r²SCAN with a full core hole run on amorphous indium gallium zinc oxide with an atomic ratio of In:Ga:Zn = 3:2:1, O atom (neighbours Ga at 1.80 Å (which has 4 O), Ga at 1.89 Å (3 O), Zn at 1.94 Å (4 O); 3.0 Å from the defect) at an O vacancy (charge 0; the missing O was bonded to 1 In, 1 Ga and 1 Zn; nearest metals Zn at 1.5 Å, Ga at 1.7 Å, In at 2.5 Å, In at 3.1 Å and Ga at 3.4 Å), 1 eV broadening, energy scale calibrated to ZnO's measured peak (remark: such values missed their lab check; a learned potential made the glass) finished: photon energy at which the O K-edge absorption cross section first reaches 0.25 Mb = 532.25 eV, centre of gravity of the oxygen K-edge X-ray absorption spectrum over 528–548 eV = 538.95 eV, oxygen K-edge absorption peak energy (1st of 2 peaks) = 536.3 eV, O K-edge XAS peak position (peak 2 of 2) = 538.0 eV
r²SCAN with half a core hole run on low-density non-crystalline InGaZnO4 (mass density 5.24 g/cm³), O atom (neighbours Ga at 1.83 Å (which has 4 O), Zn at 1.90 Å (3 O), In at 2.08 Å (6 O); 2.93 Å from the defect) at an O vacancy (charge 0; the missing O was bonded to 2 Ga and 2 Zn; nearest metals Ga at 1.5 Å, Ga at 1.6 Å, Zn at 2.5 Å, Zn at 3.3 Å and Zn at 3.6 Å), 1 eV broadening, energy scale calibrated to ZnO's measured peak (remark: such values missed their lab check; a learned potential made the glass) finished: photon energy at which the O K-edge absorption cross section first reaches 0.25 Mb = 531.63 eV, centre of gravity of the oxygen K-edge X-ray absorption spectrum over 528–548 eV = 539.01 eV, oxygen K-edge absorption peak energy (1st of 3 peaks) = 534.3 eV, O K-edge XAS peak position (peak 2 of 3) = 538.1 eV, oxygen K-edge NEXAFS peak position (3rd peak out of 3) = 540.6 eV
LAK with a full core hole on r²SCAN geometries run on non-crystalline In2O3, O atom (neighbours In at 2.09 Å (which has 5 O), In at 2.15 Å (5 O), In at 2.19 Å (5 O), In at 2.31 Å (6 O)), defect-free, quenched sample 7, 1 eV broadening, energy scale calibrated to ZnO's measured peak (remark: such values missed their lab check; a learned potential made the glass) finished: photon energy at which the O K-edge absorption cross section first reaches 0.25 Mb = 531.23 eV, centre of gravity of the oxygen K-edge X-ray absorption spectrum over 528–548 eV = 538.63 eV, oxygen K-edge absorption peak energy (1st of 2 peaks) = 532.8 eV, O K-edge XAS peak position (peak 2 of 2) = 539.7 eV
LAK with a full core hole on r²SCAN geometries run on amorphous indium-zinc oxide (1:5 In:Zn), O atom (neighbours Zn at 1.98 Å (which has 4 O), Zn at 1.98 Å (4 O), In at 2.18 Å (6 O), In at 2.18 Å (6 O)), defect-free, quenched sample 3, 1 eV broadening, energy scale calibrated to ZnO's measured peak (remark: such values missed their lab check; a learned potential made the glass) finished: photon energy at which the O K-edge absorption cross section first reaches 0.25 Mb = 531.98 eV, centre of gravity of the oxygen K-edge X-ray absorption spectrum over 528–548 eV = 538.56 eV, oxygen K-edge absorption peak energy (1st of 3 peaks) = 533.6 eV, O K-edge XAS peak position (peak 2 of 3) = 537.3 eV, oxygen K-edge NEXAFS peak position (3rd peak out of 3) = 539.7 eV